First-principles data

formula & symmetry & system & functional & result \\
\hline
Y$_4$GeBiTe$_2$ & P2/m & - & r2SCAN & elastic Debye temperature 268.3 K \\
Y$_3$O & P6$_3$22 & neutral oxygen-site vacancy, 24-atom supercell & r²SCAN+SOC & density of states within about 0.4 eV of the Fermi level 1.134 states/eV per atom \\
CoNiAu2Sn8 & I4/mmm & - & r2SCAN & calculated band gap 0.00 eV \\
ScZrRuCo (110) & P4mm & 4.5 Å slab & r2SCAN & density of states within about 0.2 eV of the Fermi level 0.951 states/eV per atom; spin polarisation near the Fermi level -26.17 % \\
Ge$_3$Se$_4$ (010) & C2/m & 9.3 Å slab & r²SCAN+SOC & density of states within about 0.2 eV of the Fermi level 0.283 states/eV per atom \\
BaLaAu$_2$Zn$_2$ & P$\bar{3}$m1 & indium atom occupying a zinc lattice site, 1 in every 8 substituted & r2SCAN & substitution energy -0.14 eV \\
BaMnIn$_3$ & Pm$\bar{3}$m & - & HSE06 & magnetic moment 0.49 μB per atom \\
TiFeIrGa & F-43m & Ru substituting for Ir, 1 in 8 & r2SCAN & lattice constant a 5.952 Å; mean distance from the doped site to its 8 nearest neighbours 2.554 Å; change in volume per atom -0.193 % \\